Computed values

ordered Ge₀.₁₂₅Si₀.₈₇₅ (space group No. 8), at 1.5 GPa / PBEsol / distance from silicon to the furthest atom in its first coordination sphere 2.385 angstrom / change in cell volume -1.582 %
thortveitite-type Lu₂Si₂O₇, biaxial ε∥ = +2%, (010) plane / PBEsol / distance from silicon to the furthest atom in its first coordination sphere 1.652 angstrom / out-of-plane strain ε⊥ for the (010) orientation -2.064 %
W3Mo2Si10 (space group C2/m), -0.5% uniaxial strain along [001] / PBEsol / distance from silicon to the furthest atom in its first coordination sphere 2.625 angstrom / ⟨ε⊥⟩ 0.094 %
NbTi2Si6 (space group C222), +0.75% uniaxial strain along [010] / PBE / distance from silicon to the furthest atom in its first coordination sphere 3.305 angstrom / ⟨ε⊥⟩ -0.089 %
WTiSi₂ (space group No. 6), ε_[100] = +1.6%, uniaxial / PBEsol / distance from silicon to the furthest atom in its first coordination sphere 2.656 angstrom / ⟨ε⊥⟩ -0.410 %
ZrTiSi2 (space group Pmmm) / PBE / distance from silicon to the furthest atom in its first coordination sphere 2.957 angstrom
CoNi₂Si₆ (space group No. 71) / PBEsol / distance from silicon to the furthest atom in its first coordination sphere 2.328 angstrom
HfTiGe₂Si₂ (space group No. 5), biaxial ε∥ = -1.2%, (001) plane / PBEsol / distance from silicon to the furthest atom in its first coordination sphere 3.305 angstrom / out-of-plane strain ε⊥ for the (001) orientation 0.379 %
Si (space group No. 12), biaxial ε∥ = +1.6%, (001) plane / PBEsol / distance from silicon to the furthest atom in its first coordination sphere 2.427 angstrom / out-of-plane strain ε⊥ for the (001) orientation -1.039 %
ordered Si₀.₅Ge₂.₅N₄ (space group No. 6), biaxial ε∥ = +0.8%, (001) plane / r²SCAN / distance from silicon to the furthest atom in its first coordination sphere 1.789 angstrom / out-of-plane strain ε⊥ for the (001) orientation -0.644 %
GeSi3O8 (space group C2/m), -1.5% biaxial strain in the (100) plane / PBEsol / distance from silicon to the furthest atom in its first coordination sphere 1.848 angstrom / out-of-plane strain ε⊥ for the (100) orientation 1.517 %
Si₅C₃ (space group No. 6), at 6 GPa / r²SCAN / distance from silicon to the furthest atom in its first coordination sphere 2.726 angstrom / change in cell volume -3.948 %
CoPtSi2 (space group Pmc21) / PBEsol / distance from silicon to the furthest atom in its first coordination sphere 2.714 angstrom
orthorhombic SiSe₂, biaxial ε∥ = +1.5%, (001) plane / r2SCAN+D3(BJ) / distance from silicon to the furthest atom in its first coordination sphere 2.281 angstrom / out-of-plane strain ε⊥ for the (001) orientation -0.058 %
BaHfInSi2 (space group Cmmm), at 0.5 GPa / PBE / distance from silicon to the furthest atom in its first coordination sphere 2.822 angstrom / change in cell volume -0.896 %
NbTi₃Si₈ (space group No. 25), ε_[100] = -2%, uniaxial / PBEsol / distance from silicon to the furthest atom in its first coordination sphere 3.126 angstrom / ⟨ε⊥⟩ 0.585 %
ordered NiGe₀.₅Si₀.₅ (space group No. 26), biaxial ε∥ = -1%, (100) plane / PBE / distance from silicon to the furthest atom in its first coordination sphere 2.788 angstrom / out-of-plane strain ε⊥ for the (100) orientation 1.218 %
GeSi₂C₂Sn (space group No. 8), biaxial ε∥ = -0.75%, (100) plane / PBE / distance from silicon to the furthest atom in its first coordination sphere 2.009 angstrom / out-of-plane strain ε⊥ for the (100) orientation 0.345 %
GeCSi₆ (space group No. 8), biaxial ε∥ = -2.4%, (100) plane / r²SCAN / distance from silicon to the furthest atom in its first coordination sphere 2.411 angstrom / out-of-plane strain ε⊥ for the (100) orientation 1.242 %
ordered Si₀.₅Ge₀.₂₅Sn₀.₂₅ (space group No. 8), ε_[100] = +1%, uniaxial / PBEsol / distance from silicon to the furthest atom in its first coordination sphere 2.600 angstrom / ⟨ε⊥⟩ -0.295 %
SiSn (space group Cm), +1% biaxial strain in the (001) plane / PBEsol / distance from silicon to the furthest atom in its first coordination sphere 3.333 angstrom / out-of-plane strain ε⊥ for the (001) orientation -1.440 %
ordered Sn₀.₄Si₀.₆ (space group No. 44), biaxial ε∥ = -0.5%, (100) plane / PBEsol / distance from silicon to the furthest atom in its first coordination sphere 2.590 angstrom / out-of-plane strain ε⊥ for the (100) orientation 0.302 %
orthorhombic PtSi (space group Pnma), -0.8% uniaxial strain along [001] / PBE / distance from silicon to the furthest atom in its first coordination sphere 2.895 angstrom / ⟨ε⊥⟩ 0.280 %
VMo₃Ge₄Si₄ (space group No. 44) / PBE / distance from silicon to the furthest atom in its first coordination sphere 2.781 angstrom
NbMoTiVSi₄ (space group No. 25), biaxial ε∥ = -2.4%, (010) plane / PBEsol / distance from silicon to the furthest atom in its first coordination sphere 3.011 angstrom / out-of-plane strain ε⊥ for the (010) orientation 2.060 %
HfNb3Si4 (space group Pmmm), at 4 GPa / PBEsol / distance from silicon to the furthest atom in its first coordination sphere 2.991 angstrom / change in cell volume -2.320 %
Zr₂MoRu₃Si₃ (space group No. 38), ε_[100] = +1%, uniaxial / r²SCAN / distance from silicon to the furthest atom in its first coordination sphere 2.794 angstrom / ⟨ε⊥⟩ -0.371 %
GeSiN₂O (space group No. 4), biaxial ε∥ = -1.5%, (100) plane / PBE / distance from silicon to the furthest atom in its first coordination sphere 1.741 angstrom / out-of-plane strain ε⊥ for the (100) orientation 0.865 %
W₃Ge₂Si₄ (space group No. 42), biaxial ε∥ = +1.6%, (010) plane / r²SCAN / distance from silicon to the furthest atom in its first coordination sphere 2.760 angstrom / out-of-plane strain ε⊥ for the (010) orientation -0.530 %
TaWCSi (space group No. 12), biaxial ε∥ = +2.4%, (001) plane / PBEsol / distance from silicon to the furthest atom in its first coordination sphere 2.674 angstrom / out-of-plane strain ε⊥ for the (001) orientation -1.371 %
HfMoCo₂Si₂ (space group No. 26) / PBE / distance from silicon to the furthest atom in its first coordination sphere 2.713 angstrom
WGeSi (space group No. 65), biaxial ε∥ = -1.2%, (001) plane / PBE / distance from silicon to the furthest atom in its first coordination sphere 2.706 angstrom / out-of-plane strain ε⊥ for the (001) orientation 0.428 %